{"compound": "MgZnSi2O6", "space_group": "R3", "system": "neutral Zn-on-Mg antisite, 40-atom cell", "method": "DFT (PBEsol)", "mean radial displacement of the defect's first coordination shell (positive outward) [Å]": 0.014, "maximum host-atom displacement [Å]": 0.023}
{"compound": "hexagonal TaWS4", "space_group": "P-6m2", "system": "neutral W vacancy defect, 24-atom cell", "method": "PBE+D3(BJ)", "mean radial displacement of the defect's first coordination shell (positive outward) [Å]": 0.037, "maximum host-atom displacement [Å]": 0.083}
{"compound": "monoclinic ordered Sc0.5In0.25Al0.25N", "space_group": "Cm", "system": "neutral Sc vacancy defect (site 2 of 2), 32-atom cell", "method": "DFT (PBE)", "mean radial displacement of the defect's first coordination shell (positive outward) [Å]": 0.127, "maximum host-atom displacement [Å]": 0.162}
{"compound": "rhombohedral ordered Ge0.9Si0.1", "space_group": "R3m", "system": "neutral Ge vacancy defect (site 5 of 9), 30-atom cell", "method": "DFT (PBEsol)", "mean radial displacement of the defect's first coordination shell (positive outward) [Å]": -0.420, "maximum host-atom displacement [Å]": 0.441}
{"compound": "HfTi3O8", "space_group": "P2", "system": "neutral Ti vacancy (site 3 of 3), 24-atom cell", "method": "DFT (PBEsol)", "mean radial displacement of the defect's first coordination shell (positive outward) [Å]": 0.161, "maximum host-atom displacement [Å]": 0.287}
{"compound": "B3 zinc oxide", "system": "neutral O vacancy defect, 32-atom cell", "method": "DFT (PBEsol)", "mean radial displacement of the defect's first coordination shell (positive outward) [Å]": -0.217, "maximum host-atom displacement [Å]": 0.217}
{"compound": "tetragonal Cu4BN2Cl", "space_group": "P4/mmm", "system": "neutral B vacancy defect, 32-atom cell", "method": "DFT (PBEsol)", "mean radial displacement of the defect's first coordination shell (positive outward) [Å]": 0.729, "maximum host-atom displacement [Å]": 0.729}
{"compound": "trigonal Ba3Si6N4O9", "space_group": "P3", "system": "neutral N vacancy defect (site 1 of 2), 44-atom cell", "method": "DFT (PBEsol)", "mean radial displacement of the defect's first coordination shell (positive outward) [Å]": -0.094, "maximum host-atom displacement [Å]": 0.098}
{"compound": "In3AsSb2", "space_group": "Imm2", "system": "neutral Sb vacancy (site 2 of 2), under -0.75% of biaxial strain in the (100) plane ({110} on the underlying cubic axes), 30-atom cell", "method": "DFT (PBEsol)", "mean radial displacement of the defect's first coordination shell (positive outward) [Å]": -0.197, "maximum host-atom displacement [Å]": 0.750}
{"compound": "cubic Nb6PbSn", "space_group": "Pm-3", "system": "neutral Pb on the Nb site, 32-atom cell", "method": "DFT (PBE)", "mean radial displacement of the defect's first coordination shell (positive outward) [Å]": 0.073, "maximum host-atom displacement [Å]": 0.160}
{"compound": "Cu2InAlSe4", "space_group": "I-4", "system": "neutral Al-on-Cu antisite (site 2 of 2), 32-atom cell", "method": "DFT (PBEsol)", "mean radial displacement of the defect's first coordination shell (positive outward) [Å]": 0.031, "maximum host-atom displacement [Å]": 0.260}
{"compound": "NiAl4", "space_group": "C2/m", "system": "neutral Al-on-Ni antisite, 30-atom cell", "method": "DFT (PBEsol)", "mean radial displacement of the defect's first coordination shell (positive outward) [Å]": 0.066, "maximum host-atom displacement [Å]": 0.120}